First-principles data

compound	case	theory	bond distance of the new Si–O bond in the final state [Å]	bond distance of the new Si–H bond in the final state [Å]
Si(100) 2×1 with each dimer OH-capped on one atom and H-capped on the other, the OH-capped atoms all on the same side of the row	etch step (*Si)2(*SiH)Si(OH) + H2O(g) + H2O(g) → (*Si)(*SiH)Si(OH)2 + *SiH + H2O(g) (H2O breaking the Si-Si back bond, with a second H2O as the proton's relay), simulation cell with a 1.18 nm² cross-section parallel to the surface	r²SCAN+rVV10	1.65	1.49